DFT results

[ωB97X-D3(BJ)] oxidative addition reaction RhCl3 + N2H4 → Rh(NH2)2Cl3 in the gas phase: cleaved N-N bond distance in the product = 3.11 Å, Mayer bond index of the former N–N bond in the product = 0.18, newly formed Rh–N bond distance in the product = 1.79 Å, MBO(Rh–N) for the new bond in the product = 1.31, Hirshfeld atomic charge q(Rh) in the product = 0.61 e